## AlFe2Mn [#166], +2% biaxial strain in the (11-20) plane, other dimensions held
DFT-LDA results
magnetization M: 0.0 μB per atom
experiment: unstrained AlFe2Mn (L21): saturation moment per atom 0.395 μB (spontaneous magnetisation at 4.2 or 5 K)

## PtVTe4 [#164]
SCAN results
magnetization M: 0.3 μB per atom

## Fe2BiRuO6 [#146]
r2SCAN meta-GGA results
magnetization M: 0.1 μB per atom

## PdCo [#123], +2% biaxial strain in the (001) plane
DFT (PBEsol) results
magnetization M: 1.1 μB per atom
experiment: unstrained PdCo (Fm-3m): saturation moment per atom 1.16 μB (extrapolated to 0 K and infinite field, magnetic induction)